Calculated properties

We ran RPBE on diffusion of the Al vacancy along the Σ9 (221)[1-10] symmetric tilt grain boundary in CsCl-type RuAl (remark: not checked against measurements) and found that its ΔE$_m$ ([1$\bar{1}$0]) is 1.49 eV and its ΔE$_m$ ([11$\bar{4}$]) is 2.19 eV.

When the aqueous half-reaction [CuF2(H2O)4] + e⁻ ⇌ [CuF2]⁻ + 4 H2O is calculated with r²SCAN-D4/SMD//B3LYP-D4 with no outer waters and a literature proton hydration energy (remark: the same calculation in ωB97M-V/SMD missed its lab check; the method's mean absolute error on like measurements is 0.26 V), the standard reduction potential vs. SHE is 0.02 V.

When the reaction Mo(C6H6)(C6H6·H)* + H2 → MoH(C6H6)* + C6H6·H2 on amorphous SiO2 with 4.1 OH per nm², carrying the product of O-H* + Mo(C6H6)2 → O-Mo(C6H6)(C6H6·H)* (1.45 nm² cell) is calculated with ωB97M-V//r²SCAN+rVV10 (remark: not checked against measurements; one patch of a glass that a learned potential made; the precursor's own reaction is doubtful; the slab has a lower form), the E(adsorbed products) − E(separated reactants) is 0.12 eV, the energy of the separated products relative to the separated reactants is 1.43 eV and the desorption energy of the gaseous by-product is 1.31 eV.

We ran LAK on r²SCAN geometries on a Zn atom (neighbours O at 1.96, 1.96, 2.14, 2.25 and 2.45 Å; H at 2.00 Å; nearest metal Zn at 2.74 Å; 2.0 Å from the defect) at interstitial H (charge 0; as H on metal; nearest metals Zn at 1.7 Å, Zn at 2.0 Å, Zn at 2.2 Å, Zn at 2.7 Å and Zn at 2.8 Å) in amorphous ternary oxide containing indium and zinc in a mole ratio of 1 to 3 (remark: a learned potential made the glass; the structure isn't a minimum in HSE06; the isotropic part lacks core polarization; this form is never the stable one in HSE06) and found that its isotropic part of the ⁶⁷Zn hyperfine interaction is -24.5 MHz, its principal ⁶⁷Zn hyperfine coupling constant of smallest magnitude is -20.5 MHz, its intermediate-magnitude principal value of the ⁶⁷Zn hyperfine tensor is -25.0 MHz and its largest-magnitude principal component of the zinc-67 hyperfine interaction is -27.9 MHz.

We ran ωB97M-V/SMD//B3LYP-D4 on Si(NH$_2$)(OH)$_2$-N(SiH$_3$)$_2$ (solvent: water) (starting species, no attack yet on the dash-marked bond) and found that its Wiberg index of the scissile Si–N bond to the leaving group is 0.73, its partial charge on the central Si from IAO population analysis is 1.84 e, its IAO atomic charge on the departing N atom is -1.34 e, its HOMO level is -9.826 eV and its E$_{LUMO}$ (possibly a diffuse state) is 0.737 eV.

When gaseous Sc(nPr)Cl2 is calculated with PBE0-D3(BJ), the Sc-C bond length (central atom to ligand) is 2.124 angstrom, the Sc-Cl bond length (central atom to ligand) is 2.308 angstrom, the IAO atomic charge at the Sc centre is 1.27 e and the atoms-in-molecules (AIM) charge of the central Sc atom is 1.92 e.

We ran DFT-LDA on polar Pca2₁ orthorhombic HfO$_2$ ((111) film, ε$_{biax}$ = -1%, homogeneous ferroelectric switching, oxygen-crossing path, Pbcm intermediate structure) (remark: the same calculation in r2SCAN+rVV10 missed its lab check; real films switch at far lower fields) and found that its intrinsic coercive field for forward switching, from the steepest slope of the energy path is 18.0 MV/cm and its intrinsic coercive field from max. dE/dP along the path, backward switching is 18.0 MV/cm.

When Ru incorporated on the Al sublattice in AlSb is calculated with HSE, the d$_{min}$(Ru–Sb), q = -1 is 2.57 angstrom, the off-center displacement of Ru (charge state -1) is 0.02 angstrom, the d$_{min}$(Ru–Sb), q = -2 is 2.60 angstrom and the off-center displacement of Ru (charge state -2) is 0.03 angstrom.

We ran DD-PBE0 on incorporated water (one molecule, as H2O or two hydroxyls) in amorphous In-Ga-Zn-O with [In]:[Ga]:[Zn] = 1:3:6 (at a site beside a void where it rests at charge 0 as two hydroxyls, with O bonded to Zn at 1.95 Å, Zn at 1.99 Å, Ga at 2.29 Å, and O bonded to Zn at 1.95 Å, Zn at 2.02 Å) (remark: a learned potential made the glass; not checked against measurements, and a related check on crystals missed; one site in one model) and found that its energy difference ΔE (two hydroxyls minus intact molecule) is -0.02 eV.

When zinc blende GaN with B on 20.8% of the cation sites (stress-free, one quasi-random Ga38B10N48 cell) is calculated with HSE06 on r²SCAN+rVV10 geometries (remark: this method missed its lab check), the calculated band gap E$_g$ (counting any defect levels) is 3.59 eV.

When F⁻-assisted hydrolysis of the Si–N bond in the silicon nitride cluster model Si(NH$_2$)$_2$F-NHSiH$_3$ in aqueous solution (3 additional explicit H₂O, etchant at 1 mol L⁻¹, alternative pathway (associative) rather than the lowest found) is calculated with LC-ωPBE-D3(BJ)/SMD//B3LYP-D4 (remark: this method missed its lab check; ωB97M-V's Si-N barriers are far below those from measured etch rates), the effective activation Gibbs energy at 25 °C (maximum rise above the lowest preceding minimum, reactants included) is 68.9 kJ mol⁻¹.

When the band of the symmetric N-H stretch of hydrogen-bonded NH2 bonded to Si (one mode per cell) at the reacting site before the step N-MoCl4* + NH3 → N-MoCl3(NH2)* + HCl (earlier: MoCl5 binds at N-H and loses Cl as HCl; one surface proton had also moved) on β-Si$_3$N$_4$(0001) surface terminated with 6.0 NH$_2$ and 6.0 NH per nm² (slab model with a cell area of 1.5 nm²) is calculated with GGA-PBEsol (remark: not checked against measurements), the IR band intensity per simulation cell (electric field along the surface normal) is 5.0 km/mol.

We ran r²SCAN+rVV10 on one Ne atom interacting with a free-standing 1H-WS$_2$ monolayer containing one V_S on its top face (in its physisorption well on the upper side) and found that its height above the sheet's mid-plane is 3.64 Å, its off-center distance from the middle of the defect, parallel to the surface is 0.14 angstrom, its partial charge on Ne (Bader) is -0.02 e, its nearest-neighbor distance from guest Ne to sheet W is 4.00 angstrom, its nearest-neighbor distance from guest Ne to sheet S is 3.58 angstrom and its largest shift in position of a sheet atom is 0.00 angstrom.

When the reaction Ta(NMe2)5 → Ta(NMe2)4* + NMe2* (dissociative adsorption) on pristine Ru(0001) surface (1.01 nm² simulation cell) is calculated with rev-vdW-DF2//r²SCAN+rVV10 (remark: r2SCAN+rVV10 missed its lab check on barriers; crowded by its periodic images; other bonds change too), the E$_a$,rev is 0.57 eV.

We ran harmonic transition-state theory on rev-vdW-DF2 on the elementary step chain-C6* → CCCCC* + C* on CoSi$_2$(111) (Si termination) (chain-C6: a chain of bare carbon atoms) (remark: this method missed its lab check on barriers; the surface itself rearranges; a lower minimum than the products' lies just after the saddle) and found that its log₁₀(k_−1/s⁻¹), reverse step, per site with θ = 1 for each reacting adsorbate, T = 300 °C is 10.0.

When the reaction Ir(EtCp)(cod)* → Ir(cod)* + (EtCp)* on Ir(111) precovered with 1.2 (EtCp) per nm² (1.61 nm² cell, cod: 1,5-cyclooctadiene) is calculated with RPBE//rev-vdW-DF2 (remark: the barrier may be too high, as the path starts above the reactants' lowest state; any barrier to entering the layer is left out; the saddle is mainly another motion than the bond's breaking), the transition-state level on the energy profile, with the gas-phase reactant as zero is 2.38 eV.

When dissociation of adsorbed Al(Me-amd)(C$_2$H$_5$)$_2$ into adsorbed Al(C$_2$H$_5$)$_2$ and adsorbed Me-amd on the Al/Sc-terminated (111) surface of Al$_3$Sc (Me-amd: N,N'-dimethylacetamidinate) is calculated with optB88-vdW//rev-vdW-DF2 (remark: this method puts whole depositions too far uphill), the Δ$_r$E for separately adsorbed species is -0.24 eV.

We ran HSE06 ΔSCF on r²SCAN geometries on an O atom (of a hydroxyl; neighbours Zn at 2.10 Å (which has 4 O), In at 2.19 Å (6 O), In at 2.19 Å (5 O); H at 0.995 Å; 0.99 Å from the defect) at interstitial H (charge -1; as a hydroxyl; nearest metals In at 2.6 Å, Zn at 2.7 Å, In at 2.7 Å, In at 2.7 Å and In at 2.8 Å) in amorphous In-Ga-Zn-O (In:Ga:Zn = 2:1:2) (remark: a learned potential made the glass; it may ionize in a larger cell; metals trap two of the electrons, and in HSE06 such forms are almost never as stable as charge +1; includes a lasting rearrangement of the glass; without the cell's charged background, about 0.2 eV higher per unit of positive charge) and found that its O 1s binding energy relative to the average for oxygen in the defect-free film is 1.07 eV.

We ran rev-vdW-DF2 on SiH3(NEt2) adsorbed on bare NiAl(110) (not dissociated, surface concentration 1.08E14 cm-2) and found that its shortest Si-Ni bond length between adsorbate and surface is 2.28 angstrom.

We ran r²SCAN + Landauer transport on sulfur impurity at the Σ5 (210)[001] symmetric tilt boundary in fcc rhodium (interstitial segregant, 1.24 atoms/nm² of boundary) (remark: this method missed its lab check on pure metals' clean boundaries; may not be converged) and found that its additional specific resistance due to the solute is 0.040 fΩ m², its area-normalized resistance is 0.349 fΩ m², its average probability of electron reflection is 45.1 % and its Landauer conductance per unit cross-sectional area is 1.293 ×10¹⁵ S/m².

When adsorbed SiBr$_2$I$_2$ on Si-terminated TaSi$_2$(10$\bar{1}$2) is calculated with RPBE//rev-vdW-DF2 (remark: the same calculation in rev-vdW-DF2 missed its lab check), the energy of adsorption (negative = exothermic) is 0.41 eV and the formation energy relative to HBr(g), SiH$_4$(g), HI(g) and H$_2$(g) is -2.05 eV.

We ran HSE06 on r²SCAN geometries on a Zn atom (neighbours O at 1.91, 1.93, 1.96 and 2.00 Å; nearest metal Ga at 3.10 Å; 7.06 Å from the defect) at an O vacancy holding one H (charge 0; as H on metal; the missing O was bonded to 1 Ga and 3 Zn; nearest metals Zn at 1.7 Å, Zn at 2.0 Å, Ga at 2.2 Å, Zn at 2.3 Å and Ga at 3.3 Å) in amorphous ternary oxide containing gallium and zinc in a mole ratio of 1 to 1 (remark: not checked against measurements; a learned potential made the glass; the isotropic part lacks core polarization; this form is never the stable one in HSE06) and found that its isotropic part of the ⁶⁷Zn hyperfine interaction is 7.1 MHz, its principal ⁶⁷Zn hyperfine coupling constant of smallest magnitude is 6.5 MHz, its intermediate-magnitude principal value of the ⁶⁷Zn hyperfine tensor is 6.7 MHz and its largest-magnitude principal component of the zinc-67 hyperfine interaction is 8.0 MHz.

When [CaF(H$_2$O)$_7$]⁺ in aqueous solution (triangular dodecahedral, 2S+1 = 1) is calculated with B3LYP-D4/C-PCM with no outer waters, the harmonic wavenumber of the highest-frequency mode is 3854 cm⁻¹.

We ran transition-state theory on rev-vdW-DF2//r²SCAN+rVV10 on the reaction Ru(EtCp)(NC4H4) → Ru(EtCp)* + NC4H4* (Ru(EtCp)(NC4H4) = (ethylcyclopentadienyl)(pyrrolyl)ruthenium) on clean molybdenum (110) surface (1.12 nm² supercell, gas pressure 10 Pa) (remark: this method missed its lab check on sticking probabilities; a higher saddle may lie on the way; the adsorbed molecule has a nearly broken bond) and found that its lg(k/s⁻¹) for the reaction starting from the adsorbed state, 250 °C is 9.1.